Simulation summary

At the GGA-PBEsol level, Bi2FeO6Sc in No. 146 (+3% equibiaxial strain in (11-20), other strain components zero) shows a largest spin moment on one atom of 3.939 μB and a mean in-plane stress, positive in tension of 5.610 GPa.